r²SCAN+rVV10 gives an unsupported 8-cation-layer HfO2 (110) slab cleaved from the monoclinic P21/c phase (with 3 HCl taken up on each face per 38 Å² cell) (remark: not checked against measurements) a formation energy relative to monoclinic P21/c bulk and gas-phase HCl at 0 K of -52.4 meV per cation.